First-principles data

[PBE+D3(BJ)] Ag1 I4 In1 in #10, nanosheet, thickness 1 layer: cleavage energy = 0.24 J m-2
[PET-MAD-S 1.6 (machine-learned potential)] Hf1 O4 W1 in #47: volume per atom = 11.9 Å^3/atom
[SevenNet-l3i5 (machine-learned potential)] Sc2In2GaN5 in R3m, neutral O interstitial, 30-atom cell, from the pure elements: formation energy E_f = -0.14 eV
[PET-MAD-S 1.6 (machine-learned potential)] F3 Lu2 N3 Y2 in #6: E_f = -2.79 eV/atom
[PET-OMat-S (machine-learned potential)] Mo1 Se4 V1 in #187, chromium on the molybdenum site, 1 of 4 replaced (remark: doubtful: it includes the strain energy of another functional's geometry): energy of substitution = 0.70 eV
[PBEsol] dicalcium cuprate (0 0 1) in #71, film thickness 12.0 Å: WF = 2.69 eV
[rev-vdW-DF2] trigonal tellurium in #154, substitutional antimony impurity, 1 of 27 replaced: computed E_LUMO − E_HOMO = 0.000 eV
[r2SCAN] ordered Cd0.5Mg0.5Te (11-20) in #156, film thickness 4.6 Å: surface energy = 0.27 J m-2
[r2SCAN] Cr1 Mo1 N4 W2 in #164, nickel on the chromium site, 1 of 4 replaced (remark: doubtful): energy of substitution = -1.07 eV
[WC] ordered Sb2Se1.5Te1.5 (0 1 0) in #12, film thickness 6.2 Å (remark: doubtful: it includes the strain energy of another functional's geometry): surface energy = 0.57 J m-2
[HSE06@PBE] Ge2 Si3 Sn1 (0 1 0) in #44, H-terminated 6.0 Å slab: EA = 3.13 eV
[PBE+D3(BJ)] Ga4 S1 Se2 Te1 in #10, nanosheet, thickness of 2 layers: mean nearest-neighbour distance = 2.461 Å, vertical distance between the top and bottom atoms = 13.05 Å, average interlayer distance d = 7.851 Å
[LDA] Hf1 Se4 Ta1 in #10, nanosheet, thickness 1 layer: mean density of states in a window of roughly ±0.2 eV centred on EF = 0.372 states/eV per atom
[PBE+D3(BJ)] germanium monophosphide in #12, nanosheet, thickness 1 layer: direction-averaged hole mass mh (harmonic mean) = 0.428 m₀
[PBE] Co2 Ni1 Si6 (1 0 1) in #139, film thickness 7.4 Å: mean nearest-neighbour distance = 2.305 Å, film thickness (nucleus to nucleus) = 6.577 Å, shortest interatomic distance = 2.273 Å
[PBEsol] ordered W0.5Mo0.5Te2, bromine on the tellurium site (next to 2 Mo and 1 W) in a sheet, x_Br = 12.5%: vertical distance between the top and bottom atoms = 4.009 Å, ⟨dNN⟩ (dopant site, 3-fold coordination) = 2.582 Å, areal strain based on area per atom = -1.994 %